Within DFT (r2SCAN), an O atom (bonded to 1 In and 2 Ga; 3.08 Å from the defect) at an O vacancy holding two H (charge +2; as one H on metal and a hydroxyl; the missing O was bonded to 1 Ga and 2 Zn; nearest metals Ga at 2.1 Å, Zn at 2.2 Å, Zn at 2.5 Å, Zn at 3.3 Å and Ga at 3.9 Å) in InGaZnO4 (amorphous, low density, 5.53 g/cm³) (remark: not checked against measurements; a learned potential made the glass; without the cell's charged background, about 0.2 eV higher per unit of positive charge; with the core hole its sign may differ) is found to have an initial-state O 1s core-level binding energy shift relative to the O average in the defect-free film of 0.36 eV and an O 1s binding energy shift in the initial-state approximation, relative to the same atom without the defect of 0.16 eV.